ωB97M-V//ωB97X-D3(BJ) predicts that gaseous YCl2 (name: yttrium dichloride) has an Y 5s component of the MO emptied upon vertical ionization of 63 %, an Y 4d component of the MO emptied upon vertical ionization of 22 %, a fraction of the orbital vacated by vertical ionization not spanned by the occupied free-atom shells of 14 % and an RMS radius of the orbital vacated by vertical ionization of 1.9 Å.
ωB97M-V//ωB97X-D3(BJ) predicts that gaseous YMe2 (name: dimethylyttrium) has an Y 5s component of the MO emptied upon vertical ionization of 60 %, an Y 4d component of the MO emptied upon vertical ionization of 23 %, a fraction of the orbital vacated by vertical ionization not spanned by the occupied free-atom shells of 14 % and an RMS radius of the orbital vacated by vertical ionization of 2.1 Å.
ωB97M-V//ωB97X-D3(BJ) gives gaseous Y(MeCp) (name: (methylcyclopentadienyl)yttrium) (remark: a ground state's spin is unsure) an Y 5s component of the MO emptied upon vertical ionization of 84 %, an Y 4d component of the MO emptied upon vertical ionization of 8 %, a fraction of the orbital vacated by vertical ionization not spanned by the occupied free-atom shells of 7 % and an RMS radius of the orbital vacated by vertical ionization of 2.2 Å.
ωB97M-V//ωB97X-D3(BJ) predicts that gaseous Y(OMe)2 (name: dimethoxoyttrium) has an Y 5s component of the MO emptied upon vertical ionization of 72 %, an Y 4d component of the MO emptied upon vertical ionization of 13 %, a fraction of the orbital vacated by vertical ionization not spanned by the occupied free-atom shells of 13 % and an RMS radius of the orbital vacated by vertical ionization of 2.1 Å.
ωB97M-V//ωB97X-D3(BJ) gives gaseous Y(NH2)2 (name: diamidoyttrium) an Y 5s component of the MO emptied upon vertical ionization of 69 %, an Y 4d component of the MO emptied upon vertical ionization of 14 %, a fraction of the orbital vacated by vertical ionization not spanned by the occupied free-atom shells of 14 % and an RMS radius of the orbital vacated by vertical ionization of 2.1 Å.